formula & system & method & remark & result \\
\hline
amorphous Al2O3 with 7.2 F per nm² & reaction Hf(NEtMe)4 → Hf(NEtMe)3* + NEtMe* (Hf(NEtMe)4 = tetrakis(ethylmethylamido)hafnium), 2.22 nm² cell & optB88-vdW//r²SCAN+rVV10 & r2SCAN+rVV10 missed its lab check on barriers; one patch of a glass that a learned potential made; the slab has a lower form & transition-state energy relative to the separated reactants -2.31 eV \\
bare W(110) slab & H2O adsorbed on a full inhibitor layer of C6H6 (bound by C6H6 → C6H5* + ½ H2; 2.7 per nm²), cell footprint 1.48 nm² & r²SCAN+rVV10 & includes a rearrangement of the surface & closest O···W contact, O of the molecule to W of the surface 2.34 Å; adsorption-induced elongation of the molecule's longest-stretched O-H bond 5 %; net Bader charge of the adsorbed molecule -0.06 e \\
bare Ru(0001) slab & TiI4 adsorbed on a full inhibitor layer of butanethiol (bound by BuSH → C4H9S* + ½ H2; 5.7 per nm²), less one molecule per cell,, cell footprint 1.57 nm² & transition-state theory on optB88-vdW//r²SCAN+rVV10 & not checked against measurements; the adsorbed precursor is ionized, so this holds only at about one per cell; with estimated vibrations & Arrhenius activation energy E$_{a}$,des for desorption of the intact molecule, T = 400 °C 1.00 eV; base-10 logarithm of the rate constant for desorption of the intact molecule in s⁻¹ at 250 °C 7.7; base-10 logarithm of the rate constant for desorption of the intact molecule in s⁻¹ at 400 °C 9.9; base-10 logarithm of the rate constant for desorption of the intact molecule in s⁻¹ at 550 °C 11.2 \\
bare Cu(111) & HfCl4 adsorbed on a full inhibitor layer of isopropanol (bound by iPrOH → C3H7O* + ½ H2; 3.4 per nm²), less one molecule per cell,, 1.48 nm² cell & r²SCAN+rVV10 & - & closest Cl···Cu contact, Cl of the molecule to Cu of the surface 2.41 Å; closest Hf···Cu contact, Hf of the molecule to Cu of the surface 2.75 Å; z(Hf, precursor) − z(top heavy atom, undisturbed layer) -0.8 Å; net Bader charge of the adsorbed molecule -0.27 e \\
amorphous HfO$_{2}$ surface with an OH density of 6.7 nm⁻² & reaction Ge2H6 → GeH2(GeH3)* + H*, cell footprint 1.19 nm² & ωB97M-V//r²SCAN+rVV10 & r2SCAN+rVV10 missed its lab check on barriers; one patch of a glass that a learned potential made; other bonds change too & ΔE‡ (from the adsorbed state) 1.53 eV; transition-state energy relative to the separated reactants 0.85 eV \\
methylated amorphous SiO2 (a model of SiOCH), with 2.8 Si-CH3 and 1.4 OH per nm² & H2 adsorbed on a full inhibitor layer of butanoic acid (bound by nPrCOOH + OH* → C4H7O2* + H2O; 0.7 per nm²), 1.45 nm² cell & transition-state theory on rev-vdW-DF2//r²SCAN+rVV10 & r2SCAN+rVV10 missed its lab check on layers' densities and losses; one patch of a glass that a learned potential made; the slab may have a lower form & Arrhenius activation energy E$_{a}$,des for desorption of the intact molecule, T = 250 °C 0.02 eV; base-10 logarithm of the rate constant for desorption of the intact molecule in s⁻¹ at 150 °C 11.9; base-10 logarithm of the rate constant for desorption of the intact molecule in s⁻¹ at 250 °C 12.0; base-10 logarithm of the rate constant for desorption of the intact molecule in s⁻¹ at 350 °C 12.0; base-10 logarithm of the rate constant for desorption of the intact molecule in s⁻¹ at 450 °C 12.0 \\
TiN(100) (clean surface) & reaction [C4H9S]* + GaMe3 → Me* + [C4H9S]GaMe2 (GaMe3 = trimethylgallium) at a full inhibitor layer of butanethiol (bound by BuSH → C4H9S* + ½ H2; 5.6 per nm²), 1.78 nm² slab cell, gas phase at 10 Pa & transition-state theory on optB88-vdW//r²SCAN+rVV10 & not checked against measurements; from a constrained structure, not a true saddle; in the adsorbed product the ligand only bridges to the surface; its electronic state is in doubt; the products lie above the transition state; the reference layer relaxed to a lower form; the separated products may be too high; the top may be a constrained point on the way into the layer; with estimated vibrations & log10 of the net turnover frequency in s⁻¹ at 150 °C, neglecting competing reactions -23.3; log10 of the net turnover frequency in s⁻¹ at 250 °C, neglecting competing reactions -17.7; log10 of the net turnover frequency in s⁻¹ at 350 °C, neglecting competing reactions -14.4 \\
bare Mo(110) & reaction MoO2Cl2 → MoOCl2* + O* at a full inhibitor layer of pyridine (bound by pyridine → C5H4N* + ½ H2; 4.6 per nm²), 1.54 nm² cell & rev-vdW-DF2//r²SCAN+rVV10 & not checked against measurements; other bonds change too; the inhibitors move aside, over an unknown barrier; the top may be a constrained point on the way into the layer; the top may be too high & transition-state energy relative to the separated reactants -0.39 eV; E$_{TS}$(inhibited) − E$_{TS}$(uninhibited), each at its best site 4.25 eV \\
amorphous Si3N4 with 4.3 NH2 and 4.3 NH per nm² & Mo(CO)6 adsorbed on a full inhibitor layer of octylphosphonic acid (bound by OctPO3H2 + NH2* → PC8H18O3* + NH3; 4.3 per nm²), 1.16 nm² cell & rev-vdW-DF2//r²SCAN+rVV10 & not checked against measurements; one patch of a glass that a learned potential made; the slab has a lower form & E$_{ads}$ of the molecule (negative = bound) -0.39 eV \\
hydroxylated monoclinic ZrO$_{2}$ ($\bar{1}$11) surface, 4.5 bridging OH/nm², with the reaction product of O-H* + MoOCl$_{4}$ → O-MoOCl$_{3}$* + HCl & H2 adsorbed, cell footprint 1.33 nm² & r²SCAN+rVV10 & - & closest H···Zr contact, H of the molecule to Zr of the surface 2.60 Å; net Bader charge of the adsorbed molecule 0.01 e \\
(0001) surface of wurtzite CoO bearing 5.7 bridging OH groups per square nanometre, representing cobalt native oxide & H2O adsorbed on a full inhibitor layer of ethanol (bound by EtOH + OH* → C2H5O* + H2O; 5.7 per nm²), cell footprint 1.40 nm² & transition-state theory on HSE06-D3(BJ)//r²SCAN+rVV10 & r2SCAN+rVV10 missed its lab check on layers' densities and losses; includes a rearrangement of the surface; the reference surface relaxed to a lower form & Arrhenius activation energy E$_{a}$,des for desorption of the intact molecule, T = 250 °C 0.70 eV; base-10 logarithm of the rate constant for desorption of the intact molecule in s⁻¹ at 150 °C 9.2; base-10 logarithm of the rate constant for desorption of the intact molecule in s⁻¹ at 250 °C 10.8; base-10 logarithm of the rate constant for desorption of the intact molecule in s⁻¹ at 350 °C 11.8; base-10 logarithm of the rate constant for desorption of the intact molecule in s⁻¹ at 450 °C 12.6 \\
Si-OH/Ge-H-terminated Si$_{0.5}$Ge$_{0.5}$(100), every dimer having OH on its Si and H on its Ge, on alternate sides of the row & reaction O-[C3H9Si]* + MoCl5 → O-MoCl4* + [C3H9Si]Cl at a full inhibitor layer of (dimethylamino)trimethylsilane (bound by SiMe3(NMe2) + H* → SiC3H9* + C2H7N; 3.3 per nm²), less one molecule per cell,, 1.22 nm² slab cell, gas phase at 10 Pa & transition-state theory on optB88-vdW//r²SCAN+rVV10 & not checked against measurements; an electron may have moved between the precursor and the surface; one random arrangement of the alloy; with estimated vibrations & log10 of the net turnover frequency in s⁻¹ at 250 °C, neglecting competing reactions -11.7; log10 of the net turnover frequency in s⁻¹ at 400 °C, neglecting competing reactions -9.3; log10 of the net turnover frequency in s⁻¹ at 550 °C, neglecting competing reactions -7.8 \\
Si(100)-(2×1), with one NH2 and one H on each dimer, and every NH2 on the same side of the row & reaction N-H* + RuCp2 → N-Ru(C5H5)* + CpH (RuCp2 = bis(cyclopentadienyl)ruthenium), 1.18 nm² cell, gas at 10 Pa & transition-state theory on optB88-vdW//r²SCAN+rVV10 & r2SCAN+rVV10 missed its lab check on sticking probabilities; a higher saddle may lie on the way; with estimated vibrations & Arrhenius parameter E$_{a}$ for the rate constant from the adsorbed state at 250 °C 2.04 eV; common logarithm of the forward reaction rate coefficient (per second, from the adsorbed state) at 250 °C -6.1; log10(k$_{rev}$/s⁻¹) at 250 °C 8.8; log10 of the reaction probability per surface collision at 250 °C -16.2 \\